{"compound": "Ni_2/m-HfO2(-111) with 2.3 terminal OH/nm² and 2.3 bridging OH/nm²", "system": "lowest flat-lying form", "method": "r2SCAN+rVV10", "shortest Ni-Ni distance in the cluster [Å]": 2.21, "d_min to surface O [Å]": 1.91, "cluster net charge from Bader analysis [e]": 0.22, "Hirshfeld net spin population N↑ − N↓ of the cluster [μB]": 2.0, "energy to detach the cluster from the support with its shape held frozen (positive if bound) [eV]": 3.58}